Simulation summary

MACE-MPA-0 (machine-learned potential) gives ordered La₂Ti₂Si₀.₅Ge₀.₅O₉ (Cm) (remark: doubtful: the cell and its end members may not have kept one structure) a mixing energy relative to La₂Ti₂SiO₉ and La₂Ti₂GeO₉ in the C2/m structure of -0.479 meV/atom.